Relaxed structures from a DFT study of SiHCl3 adsorbed on Si-terminated C54-TiSi2(111) precovered with 3.7 N(CH3)2 per nm²

They can include metastable forms and reference structures, such as a clean host or a free molecule. Learned potentials proposed many of the starting structures, and made any amorphous part.

A slab (C10Cl3H31N5Si49Ti24), relaxed in rev-vdW-DF2 with the first 30 atoms held:
122
Lattice="11.8869 0 0 -3.2621 11.4608 0 0 0 27.5" pbc="T T F"
Si 0.07 2.651 6
Si 6.014 2.651 6
Si 2.945 6.471 6
Si 8.889 6.471 6
Si -0.123 10.292 6
Si 5.82 10.292 6
Si 3.042 1.896 6.934
Si 8.986 1.896 6.934
Si -0.026 5.716 6.934
Si 5.917 5.716 6.934
Si 2.849 9.536 6.934
Si 8.792 9.536 6.934
Ti 5.072 0.384 7.256
Ti 11.016 0.384 7.256
Ti 2.004 4.204 7.256
Ti 7.947 4.204 7.256
Ti -1.065 8.024 7.256
Ti 4.879 8.024 7.256
Ti -0.968 3.448 8.19
Ti 4.975 3.448 8.19
Ti 1.907 7.269 8.19
Ti 7.85 7.269 8.19
Ti -1.162 11.089 8.19
Ti 4.782 11.089 8.19
Si 1.062 1.936 8.512
Si 7.005 1.936 8.512
Si 3.937 5.757 8.512
Si 9.88 5.757 8.512
Si 0.868 9.577 8.512
Si 6.812 9.577 8.512
Si 3.99 1.198 9.445
Si 0.93 5.032 9.45
Si 3.788 8.844 9.444
Si 9.929 1.21 9.455
Si 6.861 5.021 9.453
Si -2.153 8.835 9.452
Si 2.927 3.453 9.71
Si 8.857 3.458 9.738
Si -0.145 7.277 9.741
Si 5.797 7.277 9.719
Si 2.729 11.1 9.741
Si 8.675 11.085 9.702
Si -0.032 2.7 10.542
Si 5.893 2.725 10.563
Si 2.836 6.521 10.583
Si 8.769 6.548 10.573
Si 5.695 10.333 10.571
Si -0.226 10.365 10.562
Ti 1.995 1.185 11.093
Ti 7.922 1.167 11.116
Ti -1.074 4.996 11.127
Ti 4.867 5.018 11.133
Ti 1.798 8.821 11.119
Ti 7.739 8.854 11.151
Ti 10.925 0.392 11.868
Ti 1.92 4.238 11.875
Ti 4.75 8.015 11.892
Ti 4.967 0.384 12.003
Ti 7.842 4.213 12.003
Ti -1.148 8.012 12.007
Si 9.824 2.675 12.156
Si 3.927 2.753 12.208
Si 0.925 6.519 12.194
Si 6.806 6.58 12.227
Si 3.776 10.331 12.202
Si -2.188 10.383 12.18
Si 6.248 2.367 12.908
Si 0.256 2.582 12.904
Si 9.133 6.192 12.924
Si 0.124 9.995 12.912
Si 6.061 10.133 13.103
Si 3.205 6.313 13.178
N 7.082 3.431 14.112
N -1.906 7.258 14.121
N 0.883 11.123 14.108
H 2.503 1.011 14.225
H 5.484 4.816 14.306
H 8.388 8.649 14.31
H 8.56 1.938 14.469
H -0.436 5.759 14.473
H 2.398 9.694 14.524
H 8.234 11.184 14.59
N 6.31 10.348 14.836
C 3.278 0.576 14.87
C 6.273 4.361 14.916
H 1.802 4.514 14.894
N 3.265 6.025 14.909
C 9.178 8.197 14.922
C 8.05 2.757 14.997
C -0.927 6.589 15
C 1.85 10.5 15.031
H 4.831 7.388 15.196
H 3.883 1.4 15.289
H 8.81 3.485 15.331
H 6.919 5.162 15.315
H -0.149 7.309 15.313
H -2.059 8.998 15.314
C 7.431 11.117 15.345
H 4.452 9.568 15.409
H 2.574 11.258 15.375
H 10.397 0.691 15.61
C 2.465 5.038 15.602
H 2.789 0.038 15.705
H 5.805 3.83 15.769
C 4.125 6.788 15.79
H 8.707 7.675 15.779
C 5.302 10.103 15.847
H 7.539 2.345 15.889
H -1.43 6.196 15.904
H 1.33 10.078 15.913
H -0.749 3.44 15.989
H 3.103 4.274 16.092
H 7.849 10.646 16.256
H 4.929 11.051 16.287
H 1.843 5.507 16.39
H 3.544 7.471 16.443
H 4.71 6.121 16.453
H 5.712 9.492 16.676
Si -0.478 3.114 17.406
Cl 1.19 1.935 17.517
Cl 9.818 2.119 18.228
Cl -0.178 4.831 18.483

A slab (C10Cl3H31N5Si49Ti24), relaxed in rev-vdW-DF2 with the first 30 atoms held:
122
Lattice="11.8869 0 0 -3.2621 11.4608 0 0 0 27.5" pbc="T T F"
Si 0.07 2.651 6
Si 6.014 2.651 6
Si 2.945 6.471 6
Si 8.889 6.471 6
Si -0.123 10.292 6
Si 5.82 10.292 6
Si 3.042 1.896 6.934
Si 8.986 1.896 6.934
Si -0.026 5.716 6.934
Si 5.917 5.716 6.934
Si 2.849 9.536 6.934
Si 8.792 9.536 6.934
Ti 5.072 0.384 7.256
Ti 11.016 0.384 7.256
Ti 2.004 4.204 7.256
Ti 7.947 4.204 7.256
Ti -1.065 8.024 7.256
Ti 4.879 8.024 7.256
Ti -0.968 3.448 8.19
Ti 4.975 3.448 8.19
Ti 1.907 7.269 8.19
Ti 7.85 7.269 8.19
Ti -1.162 11.089 8.19
Ti 4.782 11.089 8.19
Si 1.062 1.936 8.512
Si 7.005 1.936 8.512
Si 3.937 5.757 8.512
Si 9.88 5.757 8.512
Si 0.868 9.577 8.512
Si 6.812 9.577 8.512
Si 3.989 1.198 9.445
Si 0.93 5.032 9.45
Si 3.788 8.843 9.444
Si 9.929 1.209 9.455
Si 6.861 5.021 9.453
Si -2.153 8.835 9.452
Si 2.928 3.452 9.71
Si 8.857 3.458 9.737
Si -0.145 7.276 9.741
Si 5.797 7.276 9.719
Si 2.729 11.099 9.74
Si 8.675 11.085 9.703
Si -0.032 2.699 10.541
Si 5.893 2.724 10.562
Si 2.836 6.52 10.584
Si 8.769 6.547 10.573
Si 5.695 10.332 10.572
Si -0.227 10.364 10.562
Ti 1.995 1.185 11.093
Ti 7.922 1.165 11.115
Ti -1.074 4.995 11.127
Ti 4.867 5.016 11.133
Ti 1.797 8.82 11.118
Ti 7.74 8.852 11.151
Ti 10.922 0.388 11.869
Ti 1.918 4.235 11.874
Ti 4.748 8.011 11.895
Ti 4.966 0.383 12.002
Ti 7.843 4.21 12.003
Ti -1.148 8.011 12.007
Si 9.824 2.673 12.154
Si 3.926 2.752 12.208
Si 0.926 6.518 12.194
Si 6.806 6.578 12.229
Si 3.776 10.329 12.2
Si -2.189 10.382 12.183
Si 6.247 2.366 12.906
Si 0.255 2.575 12.904
Si 9.133 6.191 12.924
Si 0.124 9.994 12.912
Si 6.059 10.131 13.105
Si 3.205 6.305 13.181
N 7.088 3.421 14.112
N -1.906 7.256 14.121
N 0.885 11.121 14.107
H 2.506 1.009 14.228
H 5.496 4.812 14.314
H 8.39 8.648 14.312
H 8.558 1.919 14.458
H -0.437 5.755 14.472
H 2.399 9.69 14.52
H 8.211 11.194 14.61
N 6.299 10.329 14.841
C 3.282 0.574 14.871
C 6.285 4.351 14.921
H 1.786 4.488 14.865
N 3.257 5.993 14.908
C 9.18 8.195 14.923
C 8.055 2.738 14.992
C -0.927 6.585 15
C 1.854 10.498 15.028
H 4.829 7.341 15.226
H 3.888 1.398 15.289
H 8.819 3.461 15.327
H 6.935 5.149 15.323
H -0.148 7.304 15.313
H -2.056 8.996 15.314
H 4.45 9.516 15.398
C 7.411 11.101 15.364
H 2.582 11.255 15.368
C 2.449 4.999 15.583
H 2.795 0.036 15.707
H 10.363 0.665 15.652
H 5.816 3.819 15.772
C 4.114 6.74 15.806
H 8.71 7.674 15.78
C 5.293 10.053 15.847
H 7.543 2.326 15.883
H -1.43 6.193 15.904
H 1.337 10.078 15.913
H -0.759 3.42 16
H 3.082 4.224 16.064
H 7.837 10.617 16.265
H 4.91 10.988 16.304
H 1.826 5.458 16.376
H 4.688 6.061 16.466
H 3.532 7.419 16.462
H 5.709 9.431 16.665
Si -0.492 3.093 17.417
Cl 1.161 1.894 17.529
Cl 9.792 2.116 18.24
Cl -0.174 4.807 18.493

A slab (C10Cl3H31N5Si49Ti24), relaxed in rev-vdW-DF2 with the first 30 atoms held:
122
Lattice="11.8869 0 0 -3.2621 11.4608 0 0 0 27.5" pbc="T T F"
Si 0.07 2.651 6
Si 6.014 2.651 6
Si 2.945 6.471 6
Si 8.889 6.471 6
Si -0.123 10.292 6
Si 5.82 10.292 6
Si 3.042 1.896 6.934
Si 8.986 1.896 6.934
Si -0.026 5.716 6.934
Si 5.917 5.716 6.934
Si 2.849 9.536 6.934
Si 8.792 9.536 6.934
Ti 5.072 0.384 7.256
Ti 11.016 0.384 7.256
Ti 2.004 4.204 7.256
Ti 7.947 4.204 7.256
Ti -1.065 8.024 7.256
Ti 4.879 8.024 7.256
Ti -0.968 3.448 8.19
Ti 4.975 3.448 8.19
Ti 1.907 7.269 8.19
Ti 7.85 7.269 8.19
Ti -1.162 11.089 8.19
Ti 4.782 11.089 8.19
Si 1.062 1.936 8.512
Si 7.005 1.936 8.512
Si 3.937 5.757 8.512
Si 9.88 5.757 8.512
Si 0.868 9.577 8.512
Si 6.812 9.577 8.512
Si 3.999 1.212 9.45
Si 6.856 5.024 9.444
Si 3.796 8.838 9.446
Si 9.929 1.2 9.453
Si 0.915 5.014 9.453
Si -2.15 8.85 9.454
Si 2.923 3.456 9.741
Si 8.866 3.456 9.719
Si -0.142 7.265 9.704
Si 5.797 7.28 9.741
Si 2.735 11.093 9.711
Si 8.662 11.098 9.735
Si -0.222 10.342 10.542
Si -0.05 2.726 10.572
Si 5.904 2.702 10.582
Si 2.84 6.543 10.561
Si 8.765 6.51 10.572
Si 5.7 10.365 10.566
Ti 1.994 1.175 11.126
Ti 7.937 1.198 11.133
Ti 4.865 5.001 11.12
Ti 1.804 8.825 11.095
Ti 7.73 8.805 11.113
Ti -1.078 5.031 11.151
Ti 4.988 0.414 11.875
Ti 7.819 4.196 11.893
Ti -1.161 8.029 11.869
Ti 10.911 0.39 12.002
Ti 1.92 4.191 12.008
Ti 4.773 8.025 12.002
Si -2.255 10.316 12.147
Si 3.993 2.697 12.192
Si 9.873 2.759 12.232
Si 6.841 6.509 12.201
Si 0.875 6.563 12.188
Si 3.74 10.395 12.211
Si 0.311 2.373 12.922
Si 3.187 6.18 12.912
Si 6.065 10 12.913
Si 0.061 10.213 12.905
Si 9.117 6.334 13.112
Si 6.271 2.499 13.174
N 1.165 3.425 14.126
N 3.947 7.305 14.111
N 6.913 11.056 14.116
H 2.311 8.656 14.223
H 8.578 0.977 14.325
H -0.413 4.83 14.321
H 2.619 1.907 14.464
H 5.453 5.868 14.526
H 8.383 9.55 14.454
H -0.662 7.41 14.653
H 4.812 0.718 14.843
C 9.372 0.522 14.929
N 6.309 2.192 14.902
C 0.373 4.368 14.931
N 9.325 6.51 14.851
C 3.085 8.224 14.871
C 2.141 2.739 14.998
C 4.913 6.68 15.033
C 7.899 10.381 14.985
H 7.917 3.495 15.23
H 10.02 1.324 15.325
H 2.927 3.449 15.312
H 1.031 5.162 15.325
H 3.694 9.05 15.282
H 8.679 11.099 15.293
H 7.48 5.67 15.374
C -1.443 7.24 15.415
H 5.645 7.434 15.37
C 5.492 1.201 15.564
H 2.598 7.691 15.711
C 7.188 2.905 15.805
H -0.102 3.848 15.787
C 8.326 6.184 15.845
H -1.754 8.23 15.808
H 5.65 11.45 15.784
H 1.638 2.34 15.901
H 4.395 6.265 15.919
H 7.403 9.984 15.893
H 6.121 0.408 16.02
H -0.992 6.676 16.254
H 1.057 9.951 16.253
H 4.884 1.65 16.377
H 7.947 7.096 16.351
H 7.747 2.203 16.455
H 6.627 3.591 16.473
H 8.744 5.522 16.63
Si 0.598 9.932 17.657
Cl -1.297 10.705 17.753
Cl 0.603 8.011 18.365
Cl 1.837 11.049 18.841

A slab (C10Cl3H31N5Si49Ti24), relaxed in rev-vdW-DF2 with the first 30 atoms held:
122
Lattice="11.8869 0 0 -3.2621 11.4608 0 0 0 27.5" pbc="T T F"
Si 0.07 2.651 6
Si 6.014 2.651 6
Si 2.945 6.471 6
Si 8.889 6.471 6
Si -0.123 10.292 6
Si 5.82 10.292 6
Si 3.042 1.896 6.934
Si 8.986 1.896 6.934
Si -0.026 5.716 6.934
Si 5.917 5.716 6.934
Si 2.849 9.536 6.934
Si 8.792 9.536 6.934
Ti 5.072 0.384 7.256
Ti 11.016 0.384 7.256
Ti 2.004 4.204 7.256
Ti 7.947 4.204 7.256
Ti -1.065 8.024 7.256
Ti 4.879 8.024 7.256
Ti -0.968 3.448 8.19
Ti 4.975 3.448 8.19
Ti 1.907 7.269 8.19
Ti 7.85 7.269 8.19
Ti -1.162 11.089 8.19
Ti 4.782 11.089 8.19
Si 1.062 1.936 8.512
Si 7.005 1.936 8.512
Si 3.937 5.757 8.512
Si 9.88 5.757 8.512
Si 0.868 9.577 8.512
Si 6.812 9.577 8.512
Si 3.999 1.212 9.45
Si 6.856 5.024 9.444
Si 3.796 8.838 9.446
Si 9.928 1.2 9.453
Si 0.915 5.014 9.453
Si -2.15 8.85 9.454
Si 2.923 3.456 9.741
Si 8.866 3.456 9.719
Si -0.142 7.265 9.703
Si 5.797 7.28 9.741
Si 2.735 11.093 9.711
Si 8.662 11.098 9.735
Si -0.222 10.342 10.543
Si -0.05 2.726 10.571
Si 5.904 2.702 10.582
Si 2.84 6.543 10.561
Si 8.765 6.51 10.571
Si 5.7 10.366 10.567
Ti 1.994 1.175 11.126
Ti 7.936 1.198 11.133
Ti 4.865 5.001 11.12
Ti 1.804 8.825 11.095
Ti 7.73 8.805 11.113
Ti -1.078 5.031 11.152
Ti 4.988 0.415 11.875
Ti 7.819 4.196 11.893
Ti -1.16 8.029 11.869
Ti 10.911 0.39 12.002
Ti 1.92 4.191 12.008
Ti 4.773 8.025 12.003
Si -2.254 10.316 12.147
Si 3.993 2.697 12.192
Si 9.872 2.759 12.232
Si 6.841 6.51 12.2
Si 0.876 6.563 12.188
Si 3.74 10.395 12.211
Si 0.311 2.374 12.922
Si 3.188 6.179 12.912
Si 6.066 10 12.914
Si 0.061 10.214 12.906
Si 9.117 6.334 13.11
Si 6.27 2.5 13.174
N 1.165 3.426 14.126
N 3.949 7.303 14.111
N 6.913 11.056 14.116
H 2.316 8.657 14.225
H 8.578 0.977 14.325
H -0.412 4.833 14.321
H 2.618 1.907 14.464
H 5.454 5.864 14.524
H 8.384 9.551 14.455
H -0.66 7.416 14.644
H 4.809 0.726 14.849
N 9.328 6.516 14.848
C 9.373 0.522 14.929
N 6.308 2.198 14.903
C 0.373 4.369 14.931
C 3.088 8.221 14.873
C 2.14 2.739 14.999
C 4.914 6.675 15.033
C 7.899 10.382 14.986
H 7.917 3.502 15.224
H 10.019 1.324 15.325
H 2.927 3.449 15.311
H 1.032 5.163 15.325
H 3.698 9.045 15.287
H 8.679 11.1 15.294
H 7.484 5.678 15.378
C -1.439 7.247 15.408
H 5.647 7.428 15.372
C 5.493 1.207 15.568
H 2.599 7.687 15.711
C 7.19 2.912 15.802
H -0.102 3.85 15.787
C 8.331 6.192 15.846
H -1.749 8.238 15.8
H 5.649 11.45 15.784
H 1.638 2.341 15.901
H 4.395 6.259 15.918
H 7.404 9.984 15.893
H 6.123 0.414 16.02
H -0.986 6.685 16.247
H 1.082 9.926 16.252
H 4.889 1.657 16.383
H 7.953 7.105 16.351
H 7.751 2.211 16.451
H 6.631 3.598 16.471
H 8.751 5.532 16.631
Si 0.628 9.92 17.657
Cl -1.249 10.733 17.758
Cl 0.592 8 18.371
Cl 1.898 11.01 18.835

A slab (C10Cl3H31N5Si49Ti24), relaxed in rev-vdW-DF2 with the first 30 atoms held:
122
Lattice="11.8869 0 0 -3.2621 11.4608 0 0 0 27.5" pbc="T T F"
Si 0.07 2.651 6
Si 6.014 2.651 6
Si 2.945 6.471 6
Si 8.889 6.471 6
Si -0.123 10.292 6
Si 5.82 10.292 6
Si 3.042 1.896 6.934
Si 8.986 1.896 6.934
Si -0.026 5.716 6.934
Si 5.917 5.716 6.934
Si 2.849 9.536 6.934
Si 8.792 9.536 6.934
Ti 5.072 0.384 7.256
Ti 11.016 0.384 7.256
Ti 2.004 4.204 7.256
Ti 7.947 4.204 7.256
Ti -1.065 8.024 7.256
Ti 4.879 8.024 7.256
Ti -0.968 3.448 8.19
Ti 4.975 3.448 8.19
Ti 1.907 7.269 8.19
Ti 7.85 7.269 8.19
Ti -1.162 11.089 8.19
Ti 4.782 11.089 8.19
Si 1.062 1.936 8.512
Si 7.005 1.936 8.512
Si 3.937 5.757 8.512
Si 9.88 5.757 8.512
Si 0.868 9.577 8.512
Si 6.812 9.577 8.512
Si 3.999 1.212 9.45
Si 6.857 5.024 9.444
Si 3.796 8.839 9.445
Si 9.929 1.201 9.453
Si 0.916 5.015 9.452
Si -2.151 8.85 9.455
Si 2.924 3.456 9.741
Si 8.866 3.456 9.719
Si -0.143 7.265 9.702
Si 5.798 7.28 9.741
Si 2.734 11.093 9.71
Si 8.663 11.099 9.738
Si -0.225 10.34 10.542
Si -0.049 2.727 10.573
Si 5.904 2.701 10.583
Si 2.843 6.545 10.562
Si 8.764 6.513 10.572
Si 5.7 10.366 10.563
Ti 1.994 1.176 11.127
Ti 7.936 1.197 11.133
Ti 4.867 5.001 11.12
Ti 1.802 8.826 11.093
Ti 7.729 8.807 11.116
Ti -1.079 5.033 11.151
Ti 4.989 0.417 11.875
Ti 7.819 4.194 11.893
Ti -1.156 8.032 11.868
Ti 10.911 0.392 12.003
Ti 1.921 4.191 12.007
Ti 4.773 8.025 12.003
Si 3.994 2.698 12.193
Si 9.875 2.759 12.228
Si 6.845 6.511 12.204
Si 0.88 6.562 12.18
Si -2.256 10.315 12.155
Si 3.734 10.393 12.209
Si 0.314 2.371 12.924
Si 3.193 6.174 12.912
Si 6.055 10.007 12.908
Si 0.062 10.222 12.905
Si 9.13 6.314 13.104
Si 6.274 2.492 13.178
N 1.165 3.433 14.121
N 3.949 7.303 14.108
N 6.891 11.068 14.113
H 2.306 8.65 14.223
H 8.556 0.994 14.31
H -0.424 4.826 14.316
H 2.632 1.929 14.469
H 5.465 5.876 14.525
H 8.367 9.573 14.467
H -0.576 7.35 14.59
N 9.38 6.529 14.837
C 9.346 0.538 14.919
H 4.875 0.695 14.902
N 6.336 2.208 14.91
C 0.365 4.372 14.925
C 3.081 8.217 14.869
C 2.144 2.76 14.998
C 4.915 6.681 15.032
C 7.86 10.393 14.996
H 7.898 3.578 15.19
H 9.993 1.339 15.318
H 2.925 3.477 15.311
H 1.018 5.171 15.318
C -1.38 7.29 15.345
H 3.684 9.041 15.288
H 8.622 11.12 15.329
H 7.518 5.761 15.413
H 5.637 7.44 15.378
C 5.539 1.222 15.607
H -1.669 8.328 15.607
H 2.591 7.679 15.703
H 8.878 0.007 15.771
C 7.196 2.976 15.787
H -0.105 3.849 15.782
C 8.369 6.296 15.848
H 1.642 2.367 15.903
H 4.394 6.257 15.913
H 7.35 9.982 15.889
H -0.933 11.057 16.007
H 6.179 0.46 16.098
H -0.966 6.819 16.258
H 8 7.248 16.281
H 4.917 1.691 16.396
H 7.787 2.312 16.448
H 6.616 3.657 16.442
H 8.775 5.689 16.682
Si -0.669 10.735 17.426
Cl 0.998 9.556 17.55
Cl -2.265 9.739 18.24
Cl 2.884 0.992 18.503

A slab (C10Cl3H31N5Si49Ti24), relaxed in rev-vdW-DF2 with the first 30 atoms held:
122
Lattice="11.8869 0 0 -3.2621 11.4608 0 0 0 27.5" pbc="T T F"
Si 0.07 2.651 6
Si 6.014 2.651 6
Si 2.945 6.471 6
Si 8.889 6.471 6
Si -0.123 10.292 6
Si 5.82 10.292 6
Si 3.042 1.896 6.934
Si 8.986 1.896 6.934
Si -0.026 5.716 6.934
Si 5.917 5.716 6.934
Si 2.849 9.536 6.934
Si 8.792 9.536 6.934
Ti 5.072 0.384 7.256
Ti 11.016 0.384 7.256
Ti 2.004 4.204 7.256
Ti 7.947 4.204 7.256
Ti -1.065 8.024 7.256
Ti 4.879 8.024 7.256
Ti -0.968 3.448 8.19
Ti 4.975 3.448 8.19
Ti 1.907 7.269 8.19
Ti 7.85 7.269 8.19
Ti -1.162 11.089 8.19
Ti 4.782 11.089 8.19
Si 1.062 1.936 8.512
Si 7.005 1.936 8.512
Si 3.937 5.757 8.512
Si 9.88 5.757 8.512
Si 0.868 9.577 8.512
Si 6.812 9.577 8.512
Si 9.931 1.206 9.445
Si 3.787 8.839 9.444
Si 3.992 1.191 9.451
Si 0.927 5.03 9.456
Si 6.86 5.021 9.451
Si -2.136 8.846 9.466
Si 2.935 3.445 9.725
Si 8.86 3.463 9.738
Si -0.141 7.28 9.745
Si 5.802 7.275 9.718
Si 2.736 11.094 9.714
Si 8.678 11.088 9.708
Si -0.042 2.717 10.554
Si 5.901 2.721 10.576
Si 2.826 6.525 10.585
Si 8.78 6.555 10.565
Si -0.245 10.326 10.568
Si 5.68 10.321 10.572
Ti 7.949 1.174 11.122
Ti -1.073 5.013 11.128
Ti 4.874 5.017 11.134
Ti 1.801 8.824 11.114
Ti 1.996 1.199 11.15
Ti 7.736 8.847 11.152
Ti 4.969 0.387 11.896
Ti 10.885 0.368 11.854
Ti 1.918 4.23 11.893
Ti 4.747 8.026 11.883
Ti 7.853 4.191 12.01
Ti -1.148 8.045 11.992
Si 3.936 2.746 12.245
Si 9.956 2.704 12.203
Si 0.926 6.54 12.229
Si 6.796 6.567 12.225
Si 3.74 10.338 12.23
Si -2.252 10.372 12.209
Si 6.248 2.329 12.921
Si 9.114 6.211 12.906
Si 0.087 10.23 12.94
Si 0.339 2.39 13.042
Si 5.989 10.236 13.131
Si 3.215 6.345 13.174
N 7.099 3.391 14.116
N -1.947 7.269 14.118
H 5.501 4.775 14.304
H 8.357 8.667 14.295
H 8.617 1.936 14.469
H -0.49 5.759 14.457
H 2.407 1.225 14.582
N 0.64 2.355 14.78
C 6.294 4.327 14.915
N 3.325 6.125 14.911
C 9.132 8.204 14.918
N 6.058 10.329 14.889
H 8.026 11.085 14.886
C 8.061 2.716 15.008
H 1.787 4.703 14.988
C -1.019 6.546 15.011
H 4.973 7.418 15.109
H -1.009 3.56 15.233
H 4.062 9.752 15.176
H 6.943 5.133 15.302
H -2.107 8.996 15.33
C 1.73 1.601 15.364
H 8.776 3.46 15.396
H -0.276 7.245 15.422
C 7.187 10.919 15.581
C -0.229 2.984 15.749
C 2.486 5.219 15.663
C 4.298 6.814 15.736
C 4.898 10.184 15.742
H 5.83 3.806 15.776
H 8.641 7.676 15.759
H 1.353 0.73 15.938
H 7.537 2.255 15.866
H -1.573 6.084 15.853
H 10.178 0.435 16.028
H 2.318 2.227 16.06
Cl 1.496 9.073 16.071
H 4.571 11.166 16.143
H 3.094 4.447 16.178
H 4.909 6.095 16.315
H 11.166 2.239 16.405
H 0.335 3.674 16.407
H 1.903 5.754 16.44
H 7.535 10.265 16.407
H 3.806 7.484 16.466
Cl 4.955 0.9 16.606
H 5.116 9.527 16.607
Si 1.293 10.549 17.463
Cl -0.627 10.533 18.18
H 2.231 10.317 18.58

A slab (C10H30N5Si48Ti24), relaxed in rev-vdW-DF2 with the first 30 atoms held:
117
Lattice="11.8869 0 0 -3.2621 11.4608 0 0 0 27.5" pbc="T T F"
Si 0.07 2.651 6
Si 6.014 2.651 6
Si 2.945 6.471 6
Si 8.889 6.471 6
Si -0.123 10.292 6
Si 5.82 10.292 6
Si 3.042 1.896 6.934
Si 8.986 1.896 6.934
Si -0.026 5.716 6.934
Si 5.917 5.716 6.934
Si 2.849 9.536 6.934
Si 8.792 9.536 6.934
Ti 5.072 0.384 7.256
Ti 11.016 0.384 7.256
Ti 2.004 4.204 7.256
Ti 7.947 4.204 7.256
Ti -1.065 8.024 7.256
Ti 4.879 8.024 7.256
Ti -0.968 3.448 8.19
Ti 4.975 3.448 8.19
Ti 1.907 7.269 8.19
Ti 7.85 7.269 8.19
Ti -1.162 11.089 8.19
Ti 4.782 11.089 8.19
Si 1.062 1.936 8.512
Si 7.005 1.936 8.512
Si 3.937 5.757 8.512
Si 9.88 5.757 8.512
Si 0.868 9.577 8.512
Si 6.812 9.577 8.512
Si 3.99 1.197 9.445
Si 0.931 5.033 9.449
Si 3.788 8.843 9.446
Si 9.93 1.208 9.454
Si 6.86 5.022 9.453
Si -2.153 8.834 9.453
Si 2.928 3.453 9.71
Si 8.855 3.458 9.734
Si -0.145 7.277 9.74
Si 5.797 7.278 9.723
Si 2.729 11.098 9.74
Si 8.676 11.085 9.703
Si -0.029 2.702 10.538
Si 5.894 2.724 10.562
Si 2.837 6.522 10.588
Si 8.768 6.546 10.57
Si 5.696 10.328 10.575
Si -0.23 10.363 10.56
Ti 1.997 1.185 11.095
Ti 7.922 1.163 11.111
Ti -1.074 4.996 11.126
Ti 4.87 5.016 11.135
Ti 1.795 8.822 11.119
Ti 7.741 8.849 11.15
Ti 10.915 0.386 11.869
Ti 1.916 4.232 11.873
Ti 4.748 8.011 11.903
Ti 4.967 0.385 12
Ti 7.844 4.21 12.002
Ti -1.147 8.014 12.005
Si 9.824 2.675 12.143
Si 3.932 2.755 12.206
Si 0.928 6.518 12.195
Si 6.804 6.579 12.235
Si 3.773 10.329 12.201
Si -2.196 10.385 12.189
Si 6.254 2.366 12.909
Si 0.252 2.569 12.897
Si 9.13 6.196 12.919
Si 0.116 10.007 12.912
Si 6.049 10.166 13.126
Si 3.2 6.299 13.193
N 7.113 3.408 14.116
N -1.911 7.258 14.12
N 0.882 11.129 14.109
H 2.515 1.03 14.224
H 5.528 4.8 14.333
H 8.391 8.659 14.307
H 8.567 1.885 14.439
H -0.448 5.752 14.466
H 2.385 9.688 14.52
H 8.114 11.305 14.681
H 1.703 4.51 14.846
C 3.29 0.596 14.87
C 6.32 4.337 14.934
N 3.226 5.961 14.918
C 9.177 8.2 14.92
N 6.251 10.331 14.869
C 8.09 2.713 14.98
C -0.933 6.582 14.997
C 1.851 10.504 15.027
H 3.905 1.419 15.274
H 8.875 3.42 15.301
H 6.973 5.133 15.333
H 4.848 7.242 15.268
H -0.153 7.299 15.309
H -2.056 8.998 15.313
H 4.436 9.418 15.37
C 7.344 11.095 15.443
H 2.589 11.255 15.357
C 2.378 4.987 15.573
H 2.802 0.071 15.714
H 5.855 3.804 15.787
C 4.104 6.661 15.833
H 8.702 7.68 15.775
H 10.262 0.607 15.851
H 7.586 2.308 15.879
H -1.436 6.184 15.9
C 5.266 9.944 15.855
H 1.336 10.094 15.918
H 2.98 4.185 16.047
H 7.822 10.536 16.272
H 1.762 5.455 16.368
H 4.858 10.827 16.388
H 4.645 5.95 16.487
H 3.545 7.354 16.495
H 5.705 9.272 16.62
